Calculated properties

compound  symmetry  case  theory  energy difference ΔE with respect to the unstrained lattice [meV atom⁻¹]  σ (uniaxial, tension positive) [GPa]
hexagonal InGaO₃  P6₃/mmc, no. 194  uniaxial [0001] strain of +1.5%, laterally clamped  PBEsol  1.953  4.009